triclinic C34H20F4O2 (No. 2), at a pressure of 4.5 GPa; HSE06+D3(BJ) (remark: doubtful); directionally averaged hole effective mass (harmonic mean): 1.392 m₀
rhombohedral GaInO3 (No. 160); GGA-PBEsol; directionally averaged hole effective mass (harmonic mean): 2.267 m₀
monoclinic Co2Ti3O8 (No. 12); r2SCAN meta-GGA; directionally averaged hole effective mass (harmonic mean): 3.567 m₀; largest atomic spin magnetic moment: 2.652 Bohr magnetons
cubic Tl2RbAsF6 (No. 225); LAK; directionally averaged hole effective mass (harmonic mean): 1.549 m₀
orthorhombic ScHfNO2 (No. 24), (001) biaxial strain, ε = +1%; mBJ; directionally averaged hole effective mass (harmonic mean): 1.099 m₀
tetragonal Pb3In2O6 (No. 139); r2SCAN meta-GGA; directionally averaged hole effective mass (harmonic mean): 1.367 m₀; median optical transition energy E_med: 5.300 eV
triclinic C4H12Br6O4Ta2 (No. 2), at a pressure of 1.5 GPa; HSE06+D3(BJ) (remark: doubtful); directionally averaged hole effective mass (harmonic mean): 3.490 m₀
cubic CaSnS2 (No. 227); r2SCAN meta-GGA; directionally averaged hole effective mass (harmonic mean): 0.533 m₀; relative energy E_rel (reference: P4/mmm ordering): 45.17 meV/atom
CdZn3Se3Te (R3m); SOGGA; directionally averaged hole effective mass (harmonic mean): 0.192 m₀
ScHI2 (R3m); mBJ; directionally averaged hole effective mass (harmonic mean): 0.996 m₀
tetragonal AgNa2VSe4 (No. 121), cell parameters taken from KNa2VSe4; DFT-LDA; directionally averaged hole effective mass (harmonic mean): 0.606 m₀
monoclinic SrSb4 (No. 14); r2SCAN meta-GGA (remark: doubtful); directionally averaged hole effective mass (harmonic mean): 0.629 m₀
monoclinic POF (No. 4), uniaxially strained by +3.6% along [001], zero transverse strain; GLLB-SC (remark: doubtful); directionally averaged hole effective mass (harmonic mean): 1.505 m₀
triclinic C17H10N5O8Se4 (No. 2), cell parameters taken from C17H10N5O8S4; rVV10; directionally averaged hole effective mass (harmonic mean): 1.934 m₀; G_Hill: 6.70 GPa; VRH Young's modulus: 17.98 GPa; Poisson's ratio (Voigt–Reuss–Hill average): 0.341
tetragonal CaIn2Te4 (No. 97), (001) biaxial strain, ε = -4.5%; revTPSS; directionally averaged hole effective mass (harmonic mean): 0.400 m₀
tetragonal AgAlGeO4 (No. 82), (001) biaxial strain, ε = -2.4%; HLE17 (remark: doubtful); directionally averaged hole effective mass (harmonic mean): 4.007 m₀
triclinic Ag4CdHgSn2S4Se4 (No. 1), at a pressure of 3 GPa; GGA-PBEsol; directionally averaged hole effective mass (harmonic mean): 0.260 m₀
trigonal PbZn7O8 (No. 156); r2SCAN meta-GGA; directionally averaged hole effective mass (harmonic mean): 2.615 m₀
monoclinic Sc2AlGaN4 (No. 6), at a pressure of 10 GPa; SCAN+rVV10; directionally averaged hole effective mass (harmonic mean): 0.436 m₀
rhombohedral ScCd3AlO6 (No. 160); GGA-PBEsol; directionally averaged hole effective mass (harmonic mean): 3.356 m₀
rhombohedral ZrTeFI (No. 160); DFT-LDA; directionally averaged hole effective mass (harmonic mean): 0.774 m₀
TlCaSbCl6 (P312); TASK; directionally averaged hole effective mass (harmonic mean): 2.049 m₀
orthorhombic Br (No. 64); HSE06+D3 (remark: doubtful); directionally averaged hole effective mass (harmonic mean): 2.849 m₀
BaSrAl4O8 (P1); r2SCAN meta-GGA (remark: doubtful); directionally averaged hole effective mass (harmonic mean): 9.266 m₀